| crystal | case | functional | remark | log10 of the net rate per site in s⁻¹ at 150 °C, ignoring competing reactions | log10 of the net rate per site in s⁻¹ at 250 °C, ignoring competing reactions | log10 of the net rate per site in s⁻¹ at 350 °C, ignoring competing reactions |
|---|---|---|---|---|---|---|
| amorphous SiO2 with 4.1 OH per nm² | reaction O-H* + MoCp2H2 → O-MoH(C5H5)2* + H2 (MoCp2H2 = bis(cyclopentadienyl)dihydridomolybdenum) at a full inhibitor layer of (dimethylamino)trimethylsilane (bound by SiMe3(NMe2) + H* → SiC3H9* + C2H7N; 2.8 per nm²), 1.45 nm² cell, gas at 10 Pa | transition-state theory on ωB97M-V//r2SCAN+rVV10 | not checked against measurements; from a constrained structure, not a true saddle; one patch of a glass that a learned potential made; the slab has a lower form; with estimated vibrations | -36.5 | -29.6 | -24.9 |